DFT results

V5W2 (space group R-3m) / HSE / formation energy: -0.1 eV/atom
tetragonal Ta₂CrOs (space group P4/mmm) / vdW-DF / formation energy: -0.3 eV/atom